Task: estimate the r²SCAN result for interstitial O in a stack of amorphous ZrO2 between TiN(001) electrodes (2.0 Å from the electrode's outer plane at interface 2, 8.6×10¹³ per cm²) (remark: one site in one model; the defect moves or rebonds away from this site; includes a wider rearrangement of the stack; not checked against measurements).
Answer: formation energy at the electrode's Fermi level (against O2 molecules) -4.78 eV

Task: estimate the transition-state theory on HSE06-D3(BJ)//r2SCAN+rVV10 result for the etch step (*Ge)(*GeCl)(*Si)SiCl + HCl(g) → (*Ge)(*GeCl)SiCl2 + *SiH (HCl breaking the Si-Si back bond) on Si0.5Ge0.5(100) (2×1) reconstruction with one Cl on each atom of the dimers (A = 1.22 nm² per surface cell) (remark: r2SCAN+rVV10 missed its lab check on barriers; one random arrangement of the alloy).
Answer: log10 of the rate of crossing the barrier in s⁻¹ (from the gas at 1 Torr, per free site, 25 °C) -22.7, log10 of the rate of crossing the barrier in s⁻¹ (from the gas at 1 Torr, per free site, 250 °C) -11.7, log10 of the rate of crossing the barrier in s⁻¹ (from the gas at 1 Torr, per free site, 600 °C) -5.7, log10 of the rate constant of crossing the barrier in s⁻¹ (from the adsorbed state, 25 °C) -16.3 and log10 of the rate constant of crossing the barrier in s⁻¹ (from the adsorbed state, 250 °C) -4.5

Task: estimate the RPBE//r2SCAN+rVV10 result for the ligand transfer Cl* + Al(CH3)3 → CH3* + AlCl(CH3)2, which hands CH3 to a top Zn atom (originally bonded to 4 Cl) on δ-ZnCl2(100) surface (A = 1.82 nm² per surface cell) (remark: not checked against measurements).
Answer: adsorption energy before reaction (negative if bound) 0.21 eV, reaction energy (from the separated reactants to the separated products) 0.31 eV, reaction energy (from the separated reactants to the adsorbed products, before desorption) 0.97 eV, desorption energy of the gaseous product -0.66 eV and reaction energy (from the separated reactants to the separated products, in the surface's lowest form found) 0.29 eV

Task: estimate the a collision-limit estimate on r2SCAN-D4//PBE0-D3(BJ) result for the gas-phase reaction Ni(CO)3(NMe3) → Ni(CO)3 + NMe3 (remark: not checked against measurements).
Answer: log10 of an upper bound on the high-pressure rate constant in s⁻¹ (200 °C) 8.8, log10 of an upper bound on the high-pressure rate constant in s⁻¹ (300 °C) 10.6 and log10 of an upper bound on the high-pressure rate constant in s⁻¹ (400 °C) 11.8

Q: What does r²SCAN give for the point defect Ru_{i} in diamond-cubic Ge (lowest-energy structure on the migration pathway) (remark: this method missed its lab check)?
A: The isotropic principal value of the elastic dipole (positive if it expands the crystal) (charge 0) is 3.8 eV.

Task: estimate the r²SCAN result for an O atom (bonded to 1 In and 3 Zn; 2.81 Å from the defect) at an O vacancy holding one H (charge +1; as H on metal; the missing O was bonded to 2 In and 2 Zn; nearest metals Zn at 1.8 Å, Zn at 2.3 Å, In at 2.5 Å, In at 2.6 Å and Zn at 2.8 Å) in amorphous oxide of In and Zn in the atomic ratio 1:3 (remark: not checked against measurements; a learned potential made the glass; without the cell's charged background, about 0.2 eV higher per unit of positive charge; with the core hole its sign may differ).
Answer: initial-state O 1s binding-energy shift (relative to its element's mean in the defect-free film) 0.58 eV and initial-state O 1s binding-energy shift (relative to the same atom without the defect) -0.01 eV

Task: estimate the GGA-PBEsol result for Pca2₁ ZrO2 with Al on 3.12% and Ta on 3.12% of the cation sites (fully relaxed, one Zr30AlTaO64 SQS, uniform switching through the tetragonal P4_2/nmc structure) (remark: the same calculation in r2SCAN+rVV10 missed its lab check; real films switch at far lower fields).
Answer: intrinsic coercive field from the path's steepest slope (forward) 8.2 MV/cm and intrinsic coercive field from the path's steepest slope (backward) 9.5 MV/cm

Q: What does r²SCAN give for the C_{N}–P_{Si} pair in β-Si3N4 [P6_3/m] (charge state 0, at the N site coordinated by 3 Si at 1.73–1.74 Å) (remark: such values missed their lab check)?
A: The initial-state N 1s binding-energy shift from the perfect crystal (one atom 2.1 Å from the defect's centre, the lower in value of 2 sorts there) is 0.66 eV, the initial-state N 1s binding-energy shift from the perfect crystal (one atom 2.1 Å from the defect's centre, the higher in value of 2 sorts there) is 0.72 eV, the initial-state N 1s binding-energy shift from the perfect crystal (one atom 2.2 Å from the defect's centre) is 0.75 eV, the initial-state Si 2p binding-energy shift from the perfect crystal (one atom 2.3 Å from the defect's centre) is -0.59 eV, the initial-state Si 2p binding-energy shift from the perfect crystal (one atom 2.4 Å from the defect's centre) is -0.59 eV and the initial-state N 1s binding-energy shift from the perfect crystal (mean over 2 atoms 3.0 Å from the defect's centre) is -0.16 eV.

Q: What does ωB97M-V/C-PCM//B3LYP-D4 with no outer waters and a literature proton hydration energy give for the ionization equilibrium [Ge(OH)4] + H2O ⇌ H⁺ + [Ge(OH)5]⁻ in water (remark: the same calculation in ωB97M-V/SMD missed its lab check)?
A: The pKa at 25 °C is 11.2.

Q: What does r2SCAN+rVV10//rev-vdW-DF2 give for Cu(111): cyclo[CH(O)CHCHCHCHCHCHCH]* → cyclo[CHCHCHCHCHCHCHCH]* + O* (remark: the same calculation in rev-vdW-DF2 missed its lab check)?
A: The activation barrier from the adsorbed reactant is 0.49 eV.

Q: What does RPBE//rev-vdW-DF2 give for cyclo[C(C)CCHCHCHCH](ads) + O(ads) → cyclo[C(C)CCCHCHCH](ads) + OH(ads) on Ru(10-15) (remark: not checked against measurements)?
A: The reaction energy (each species adsorbed separately) is 0.72 eV.

Task: estimate the HSE06 (relaxed in HSE06) + transition-state theory with r2SCAN prefactors result for H at an interstitial site in amorphous In-Zn oxide (In:Zn = 1:1 at. ratio) (realization no. 1 of the 162-atom cell) (remark: a learned potential made the glass; the activation energy is too high, to judge by measurements).
Answer: activation energy of the defect's diffusivity (charge +1, 100 to 400 °C) 1.11 eV and log10 of the diffusivity's Arrhenius prefactor in cm²/s (charge +1, 100 to 400 °C) -1.9